{"compound": "monoclinic (P21/c) HfO2 with Ge on 25% of the cation sites", "system": "stress-free, one quasi-random Hf24Ge8O64 cell", "method": "LDA", "remark": "not checked against measurements; the monoclinic phase is strongly distorted", "minimum pseudocubic lattice parameter [Å]": 4.961, "intermediate pseudocubic lattice constant [Å]": 4.974, "largest of the three pseudocubic cell lengths [Å]": 5.278}
{"compound": "β-Si₃N₄(0001) terminated with 6.0 NH₂ and 6.0 NH groups per nm²", "system": "reaction N-SiH2(NEt2)* + H → N-SiH2* + HNEt2 (ligand's removal by a hydrogen atom; following N-H* + SiH2(NEt2)2 → N-SiH2(NEt2)* + HNEt2; the grafted Si is bonded to one NH of the surface), A = 1.50 nm² per surface cell", "method": "r2SCAN+rVV10", "remark": "not checked against measurements; the saddle covers only part of the step", "transition-state energy relative to the adsorbed state [eV]": 0.42, "TS energy vs. separated reactants [eV]": 0.36, "reverse barrier from the adsorbed products [eV]": 0.17}
{"compound": "W/TaN/W via interface, bcc (110) on both sides, with ≈10 Å of melt-quenched TaN", "system": "averaged over 3 small configurations, listed bottom upward, close-packed rows parallel", "method": "r2SCAN + Landauer transport", "remark": "this method missed its lab check on sharp joins of pure metals; a learned potential made the glass", "RA product [fΩ m²]": 5.06}
{"compound": "rock-salt MgO with 1 Be for Mg in 16 formula units", "system": "(001) film at -2% biaxial strain, space group Cm, pseudocubic axes a ≤ b", "method": "PBEsol on r2SCAN+rVV10 geometries", "remark": "not checked against measurements", "average BEC of O along a [e]": -1.95, "average Born dynamical charge of O along b [e]": -1.95, "mean oxygen Born dynamical charge along c [e]": -1.97}
{"compound": "gas-phase dissociative electron attachment e⁻ + Si(NHtBu)2 → Si(NHtBu)⁻ + NHtBu", "method": "PBE0-D3(BJ)//ωB97X-D3(BJ)", "remark": "not checked against measurements; a ground state's spin is unsure", "reaction threshold energy from thermochemistry at 0 K [eV]": 3.66}
{"compound": "Ni(CO)₃ dissociation into Ni(CO)₂ and CO on the Ni-terminated (100) surface of δ-Ni₂Si (lattice axes b < a < c)", "method": "rev-vdW-DF2", "length of the breaking Ni-C bond in the transition state [Å]": 3.56, "ν‡ (magnitude of the imaginary frequency, fixed slab) [cm⁻¹]": 114, "q_Bader(ads) at the TS [e]": -0.52, "ZPVE correction to the forward barrier height [eV]": -0.01}
{"compound": "amorphous TiO2 with 4.1 OH per nm²", "system": "reaction Ru(tmm)(CO)3 → Ru(tmm)(CO)2* + CO (Ru(tmm)(CO)3 = tricarbonyl(trimethylenemethane)ruthenium), 1.46 nm² cell, gas at 10 Pa", "method": "transition-state theory on r2SCAN+rVV10", "remark": "this method missed its lab check on sticking probabilities; a lower path may exist; one patch of a glass that a learned potential made; with estimated vibrations", "log10 A (s⁻¹), reaction from the adsorbed state, 250 °C": 12.4, "log10 k_fwd (k_fwd in s⁻¹, adsorbed reactant) at 250 °C": -4.8}
{"compound": "third intermediate in the aqueous cleavage of the Hf-O bond of HfF3-OSi(OH)3 (a cluster model of a silicate of Hf) by H3PO4", "system": "3 further explicit waters, etchant at 1 mol/L, a path on which the metal first binds the new group; at this point: with the bond whole and a new group other than water on the metal", "method": "ωB97M-V/SMD//B3LYP-D4", "Hf-O Wiberg bond order (bond to the leaving group)": 0.33, "charge of the central Hf in Knizia's intrinsic atomic orbital scheme [e]": 1.88, "leaving-oxygen IAO charge [e]": -0.87}
{"compound": "the reaction CH3F* → CH3* + F* on Si-terminated TaSi2(10-12)", "method": "r2SCAN+rVV10//rev-vdW-DF2", "remark": "not checked against measurements", "ΔE of reaction with adsorbates at infinite separation [eV]": -2.31}
{"compound": "HfZrO₄ (hafnium zirconate)", "space_group": "No. 7", "system": "point defect La_Hf, polar orthorhombic phase, Hf and Zr in alternate (001) planes, charge +1, spin 1, about C1 symmetry, nucleus: O with 1 Hf at 2.01 Å, 1 Zr at 2.15 Å, 1 O at 2.31 Å and 1 La at 2.49 Å, 2.31 Å from the atom with the most spin", "method": "PBEsol on HSE06 geometries", "remark": "a lower, rearranged state exists; the defect's images may have set the spin's place", "¹⁷O Fermi contact term [MHz]": -13.4, "¹⁷O dipolar hyperfine coupling T (A∥ = a_iso + 2T) [MHz]": -25.3, "nuclear quadrupole coupling constant of ¹⁷O [MHz]": -4.89, "Voronoi spin population of the atom [electrons]": 0.330}
{"compound": "indium gallium oxide (amorphous, 1 In per 1 Ga)", "system": "In atom (bonded to 5 O; 3.84 Å from the defect) at an O vacancy (charge 0; the missing O was bonded to 1 In and 3 Ga; nearest metals In at 1.5 Å, Ga at 1.6 Å, Ga at 2.7 Å, Ga at 2.7 Å and Ga at 3.1 Å)", "method": "LAK on r2SCAN geometries", "remark": "such values missed their lab check, which had only other elements; a learned potential made the glass; includes a lasting rearrangement of the glass", "quadrupole coupling constant C_Q of ¹¹⁵In [MHz]": -123}
{"compound": "reaction Mo(acac)* + H* → Mo* + Hacac* on Mo(110)", "system": "Hacac: acetylacetone (enol), acac: acetylacetonate", "method": "r2SCAN+rVV10//rev-vdW-DF2", "remark": "this method puts whole depositions too far uphill", "ΔE of reaction with adsorbates at infinite separation [eV]": 1.11}